First-principles data

| Crystal | Symmetry | Case | Functional | Remark | Result | measured |
|---|---|---|---|---|---|---|
| AlNiZr | P-62m | - | r2SCAN+rVV10 | - | density ρ 6.22 g cm⁻³; E_hull (compound itself excluded from the hull) -60 meV/atom; E_coh per atom 5.55 eV/atom; DOS at E_F 0.34 per eV per atom | - |
| NaGe2N3 | Cmc21 | - | r2SCAN+rVV10 | - | calculated band gap 3.10 eV | - |
| In3Se4 | C2/m | - | r2SCAN+rVV10 | - | weighted surface energy of the Wulff shape 0.32 J m-2; surface area fraction of the dominant form on the equilibrium crystal shape 42 %; Wulff shape flatness 1.582; particle sphericity from the Wulff construction 0.84; formation energy of a 5 nm nanoparticle -0.561 eV/atom | - |
| WCd3Hg8Te12 | P1 | (10-1) surface | r2SCAN+rVV10 | perhaps lowered by a distortion | surface energy per unit area 0.32 J m-2 | - |
| R-Nb2O5 | - | - | HSE | - | calculated direct gap E_g^dir 4.44 eV; calculated band gap with SOC 3.72 eV | Nb2O5 (U3O8 type): band gap = 3.3 eV; Nb2O5 (orthorhombic, Pbam): band gap = 3.5 eV |
| FeGe3S8F48 | C2/m | - | r2SCAN+rVV10 | - | shear modulus μ 6 GPa; elastic modulus 17 GPa | - |
| Ga2GeO5 | Pnnm | - | r²SCAN | - | self-trapped hole (STH) level above E_v 2.16 eV; STH binding energy 0.935 eV | - |
| Ni2TiIn | Fm-3m | (331) surface, no spin | r²SCAN | - | surface energy per unit area 1.84 J m-2 | - |
| Ho2SeI2 | R-3m | - | r2SCAN+D4 | 4f moments left out | net magnetization 0.00 μ_B/atom | - |
| SnLa2Te | R-3m | (10-17) surface | r2SCAN+rVV10 | - | surface energy per unit area 0.83 J m-2 | - |
| ZnTiZrN | Cmcm | V_Zn^× | r²SCAN | - | ΔM_tot per vacancy 0.00 μ_B | - |
| Zr3GaTe3 | P21/m | - | GGA-PBEsol | - | cell volume per atom 25.0 Å³ per atom | - |
| spinel ZnFe2O4 | Fd-3m | - | r²SCAN | - | E_f -1.64 eV/atom | formation enthalpy = -1188.1 kJ/mol (franklinite, 298.15 K) |
| NiV2O6 | C2/c | - | r2SCAN+U+rVV10 | - | E_f -2.07 eV/atom | - |
| Nb2CaO4 | Pbcm | (010) surface | r2SCAN+rVV10 | - | electron affinity (semilocal DFT) 0.59 eV; ionisation energy I at the semilocal level 2.09 eV | - |
| orthorhombic Ti2La2O7 | Cmc21 | - | r2SCAN+rVV10 | - | bulk modulus B 150 GPa | - |
| CaF2-type NiSi2 | - | (111) surface | r²SCAN | on (111), O next to Si, H to Ni and Si | r2SCAN dissociative adsorption energy of H2O (adjacent fragments) -1.03 eV | - |
| WHfSi | P-62m | (10-11) surface | r²SCAN | - | surface energy per unit area 2.59 J m-2 | - |
| tetragonal GaAgS2 | - | - | r²SCAN | - | density ρ 4.66 g cm⁻³; E_coh per atom 3.54 eV/atom | density = 4.58 g/cm³ |
| CrBaN2 | Cmce | - | r²SCAN | - | bulk modulus B 89 GPa | - |
| blue gold (In2Au) | - | - | r²SCAN | - | E_f -0.31 eV/atom | formation enthalpy = -18 kcal/mol (298.15 K) |
| RhTi7C16O48 | P-1 | - | r²SCAN | - | E_f -1.86 eV/atom | - |
| roquesite (InCuS2) | - | Zn_In | the study of a defect (r2SCAN, against HSE06's band edges) | - | defect formation energy at mid-gap under the most favorable growth conditions 0.23 eV | - |
| Fe8Ni | C2/m | (310) surface | r²SCAN | - | work function Φ 3.98 eV | - |